Calculated properties

Compound & Symmetry & Functional & Result \\
\hline
CSiTa₃ & Cmcm, no. 63 & the bands' velocities (r2SCAN, with PBEsol's spin-orbit correction) & plasma frequency ωp (r²SCAN, with any spin-orbit correction) 3.60 eV \\
Hg2SiSe4 & I-42m & DD-RSH-CAM with spin-orbit coupling & offset of the lowest direct gap above the band gap calculated with DD-RSH-CAM 0.00 eV \\